Simulation summary

crystal	case	theory	remark	result
tetragonal P42/nmc Hf0.5Zr0.5O2 with Cd substituting 3.12% of the cation sites and charge-compensating vacancies on 1.56% of the O sites	stress-free, one quasi-random Zr16Hf15CdO63 cell	DFT-LDA	the same calculation in r2SCAN+rVV10 missed its lab check	energy above the polar orthorhombic phase (Pca2_1) 24.9 meV per formula unit
[Ga(H2O)6]³⁺(aq) + C4H4O4²⁻(aq) ⇌ [Ga(C4H4O4)(H2O)5]⁺(aq) + H2O	ligand, in any protonation state: succinate	ωB97M-V/SMD//B3LYP-D4 with 12 explicit outer waters	this method missed its lab check; the method's mean absolute error on like measurements is 1.8 log units	log10 of the complex formation constant at 25 °C 7.5; ΔrG⦵(25 °C) -43.0 kJ/mol
c-boron nitride	hydrogen substitutional on nitrogen (H_N), charge +1, 1 unpaired electron, no free-carrier scattering, 1e20 defects/cm³, 300 K, relaxation-time approximation	r²SCAN + T-matrix and Boltzmann transport	this method missed its lab check on dopants that give free carriers; the defect's scattering is probably a little low; leaves out scattering by the defect's spin or reorientation	phonon frequency at 50% cumulative lattice thermal conductivity 6.4 THz; phonon MFP at 50% thermal conductivity accumulation 170 nm
molecule of O2 occupying an interstice in an amorphous oxide of In and Ga in the atomic ratio 1:1	at a site beside a void where it rests at charge 0 as a triplet O2 molecule, with O bonded to no metal, and O bonded to no metal	HSE06 hybrid DFT	a learned potential made the glass; not checked against measurements, and a related check on crystals missed; one site in one model	effective correlation energy U 0.15 eV